Simulation summary

Compound & System & Theory & Remark & Zinc-67 quadrupolar coupling C_Q [MHz] & η$_Q$ \\
\hline
reduced-density amorphous InGaZnO$_4$ (ρ = 4.75 g cm⁻³) & Zn atom (bonded to 4 O at 1.84 to 2.46 Å), defect-free, quenched sample 3 & DFT-r2SCAN & such values missed their lab check; a learned potential made the glass; the sign means little, as η is near 1 & -42.5 & 0.92 \\